PbZrO4 (P2/c), temperature: 300, mass of: Pb, mass: 91.2 by Boltzmann equation in r2SCAN, with Pb's mass set to 91.2 → relative coherence contribution to the lattice thermal conductivity at 300 K (BTE, r2SCAN, one element's mass changed) 4.44 %, four-phonon contribution to the total scattering rate of heat-carrying phonons at 300 K with one element's mass modified (BTE, r2SCAN) 3.6 %, mean free path Λ50 at which the normalized cumulative κ_lat reaches 0.5 (r²SCAN BTE, one element's mass modified, T = 300 K) 32.6 nm, a-axis lattice thermal conductivity κ_lat at 300 K with mass substitution on one element (r2SCAN, phonon BTE) 11.11 W/(m K), b-direction κph at 300 K from the Peierls–Boltzmann equation at the r²SCAN level, with one element assigned a different atomic mass 8.25 W/(m K), κL along c at 300 K (r2SCAN BTE, mass of one atomic species changed) 10.76 W/(m K)
CaMgZnP2 (P3m1), temperature: 300, mass of: Zn, mass: 24.3 by Boltzmann equation in r2SCAN+rVV10, with Zn's mass set to 24.3 → relative coherence contribution to the lattice thermal conductivity at 300 K (BTE, r2SCAN, one element's mass changed) 2.21 %, four-phonon contribution to the total scattering rate of heat-carrying phonons at 300 K with one element's mass modified (BTE, r2SCAN) 6.1 %, mean free path Λ50 at which the normalized cumulative κ_lat reaches 0.5 (r²SCAN BTE, one element's mass modified, T = 300 K) 26.7 nm, a-axis lattice thermal conductivity κ_lat at 300 K with mass substitution on one element (r2SCAN, phonon BTE) 8.04 W/(m K), b-direction κph at 300 K from the Peierls–Boltzmann equation at the r²SCAN level, with one element assigned a different atomic mass 8.04 W/(m K), κL along c at 300 K (r2SCAN BTE, mass of one atomic species changed) 6.71 W/(m K)
tetragonal CaMg3N4Si (I4_1/a), temperature: 300, mass of: Ca, mass: 87.6 by Boltzmann equation in r2SCAN, with Ca's mass set to 87.6 → relative coherence contribution to the lattice thermal conductivity at 300 K (BTE, r2SCAN, one element's mass changed) 25.28 %, four-phonon contribution to the total scattering rate of heat-carrying phonons at 300 K with one element's mass modified (BTE, r2SCAN) 7.1 %, mean free path Λ50 at which the normalized cumulative κ_lat reaches 0.5 (r²SCAN BTE, one element's mass modified, T = 300 K) 50.3 nm, a-axis lattice thermal conductivity κ_lat at 300 K with mass substitution on one element (r2SCAN, phonon BTE) 3.70 W/(m K), b-direction κph at 300 K from the Peierls–Boltzmann equation at the r²SCAN level, with one element assigned a different atomic mass 3.70 W/(m K), κL along c at 300 K (r2SCAN BTE, mass of one atomic species changed) 3.60 W/(m K)
In2AsP (I-42d), temperature: 300, mass of: In, mass: 70.6 by Boltzmann equation in r2SCAN+rVV10, with In's mass set to 70.6 → relative coherence contribution to the lattice thermal conductivity at 300 K (BTE, r2SCAN, one element's mass changed) 1.17 %, four-phonon contribution to the total scattering rate of heat-carrying phonons at 300 K with one element's mass modified (BTE, r2SCAN) 14.5 %, mean free path Λ50 at which the normalized cumulative κ_lat reaches 0.5 (r²SCAN BTE, one element's mass modified, T = 300 K) 445.8 nm, a-axis lattice thermal conductivity κ_lat at 300 K with mass substitution on one element (r2SCAN, phonon BTE) 23.77 W/(m K), b-direction κph at 300 K from the Peierls–Boltzmann equation at the r²SCAN level, with one element assigned a different atomic mass 23.77 W/(m K), κL along c at 300 K (r2SCAN BTE, mass of one atomic species changed) 22.50 W/(m K)
Zn2TaN3 (Cmc21), temperature: 300, mass of: Zn, mass: 24.3 by Boltzmann equation in r2SCAN, with Zn's mass set to 24.3 → relative coherence contribution to the lattice thermal conductivity at 300 K (BTE, r2SCAN, one element's mass changed) 0.61 %, four-phonon contribution to the total scattering rate of heat-carrying phonons at 300 K with one element's mass modified (BTE, r2SCAN) 4.6 %, mean free path Λ50 at which the normalized cumulative κ_lat reaches 0.5 (r²SCAN BTE, one element's mass modified, T = 300 K) 210.0 nm, a-axis lattice thermal conductivity κ_lat at 300 K with mass substitution on one element (r2SCAN, phonon BTE) 24.54 W/(m K), b-direction κph at 300 K from the Peierls–Boltzmann equation at the r²SCAN level, with one element assigned a different atomic mass 25.24 W/(m K), κL along c at 300 K (r2SCAN BTE, mass of one atomic species changed) 27.58 W/(m K)
chalcopyrite LiInTe2 (I-42d), temperature: 300, mass of: Li, mass: 63.5 by Boltzmann equation in r2SCAN+rVV10, with Li's mass set to 63.5 → relative coherence contribution to the lattice thermal conductivity at 300 K (BTE, r2SCAN, one element's mass changed) 2.53 %, four-phonon contribution to the total scattering rate of heat-carrying phonons at 300 K with one element's mass modified (BTE, r2SCAN) 21.5 %, mean free path Λ50 at which the normalized cumulative κ_lat reaches 0.5 (r²SCAN BTE, one element's mass modified, T = 300 K) 74.0 nm, a-axis lattice thermal conductivity κ_lat at 300 K with mass substitution on one element (r2SCAN, phonon BTE) 2.78 W/(m K), b-direction κph at 300 K from the Peierls–Boltzmann equation at the r²SCAN level, with one element assigned a different atomic mass 2.78 W/(m K), κL along c at 300 K (r2SCAN BTE, mass of one atomic species changed) 3.64 W/(m K)
tetragonal Ga2SSi (I-42d), temperature: 300, grain: 20, mass of: S, mass: 79.0 by Boltzmann equation in r2SCAN, with S's mass set to 79 → relative coherence contribution to the lattice thermal conductivity at 300 K (BTE, r2SCAN, one element's mass changed) 1.57 %, four-phonon contribution to the total scattering rate of heat-carrying phonons at 300 K with one element's mass modified (BTE, r2SCAN) 8.1 %, mean free path Λ50 at which the normalized cumulative κ_lat reaches 0.5 (r²SCAN BTE, one element's mass modified, T = 300 K) 97.3 nm, a-axis lattice thermal conductivity κ_lat at 300 K with mass substitution on one element (r2SCAN, phonon BTE) 10.85 W/(m K), b-direction κph at 300 K from the Peierls–Boltzmann equation at the r²SCAN level, with one element assigned a different atomic mass 10.85 W/(m K), κL along c at 300 K (r2SCAN BTE, mass of one atomic species changed) 10.48 W/(m K)
tetragonal CdCu2Se4Si (I-42m), temperature: 300, mass of: Cd, mass: 24.3 by Boltzmann equation in r2SCAN, with Cd's mass set to 24.3 → relative coherence contribution to the lattice thermal conductivity at 300 K (BTE, r2SCAN, one element's mass changed) 3.16 %, four-phonon contribution to the total scattering rate of heat-carrying phonons at 300 K with one element's mass modified (BTE, r2SCAN) 16.7 %, mean free path Λ50 at which the normalized cumulative κ_lat reaches 0.5 (r²SCAN BTE, one element's mass modified, T = 300 K) 107.0 nm, a-axis lattice thermal conductivity κ_lat at 300 K with mass substitution on one element (r2SCAN, phonon BTE) 3.88 W/(m K), b-direction κph at 300 K from the Peierls–Boltzmann equation at the r²SCAN level, with one element assigned a different atomic mass 3.88 W/(m K), κL along c at 300 K (r2SCAN BTE, mass of one atomic species changed) 3.18 W/(m K)
MgTa2O6 (P42/mnm), temperature: 300, mass of: Ta, mass: 121.8 by Boltzmann equation in r2SCAN, with Ta's mass set to 121.8 → relative coherence contribution to the lattice thermal conductivity at 300 K (BTE, r2SCAN, one element's mass changed) 9.14 %, four-phonon contribution to the total scattering rate of heat-carrying phonons at 300 K with one element's mass modified (BTE, r2SCAN) 13.2 %, mean free path Λ50 at which the normalized cumulative κ_lat reaches 0.5 (r²SCAN BTE, one element's mass modified, T = 300 K) 22.7 nm, a-axis lattice thermal conductivity κ_lat at 300 K with mass substitution on one element (r2SCAN, phonon BTE) 6.85 W/(m K), b-direction κph at 300 K from the Peierls–Boltzmann equation at the r²SCAN level, with one element assigned a different atomic mass 6.85 W/(m K), κL along c at 300 K (r2SCAN BTE, mass of one atomic species changed) 6.56 W/(m K)
orthorhombic CaO3Zn2 (Cmc2_1), temperature: 300, mass of: Ca, mass: 24.3 by Boltzmann equation in r2SCAN, with Ca's mass set to 24.3 → relative coherence contribution to the lattice thermal conductivity at 300 K (BTE, r2SCAN, one element's mass changed) 4.22 %, four-phonon contribution to the total scattering rate of heat-carrying phonons at 300 K with one element's mass modified (BTE, r2SCAN) 12.8 %, mean free path Λ50 at which the normalized cumulative κ_lat reaches 0.5 (r²SCAN BTE, one element's mass modified, T = 300 K) 19.9 nm, a-axis lattice thermal conductivity κ_lat at 300 K with mass substitution on one element (r2SCAN, phonon BTE) 7.02 W/(m K), b-direction κph at 300 K from the Peierls–Boltzmann equation at the r²SCAN level, with one element assigned a different atomic mass 8.68 W/(m K), κL along c at 300 K (r2SCAN BTE, mass of one atomic species changed) 10.99 W/(m K)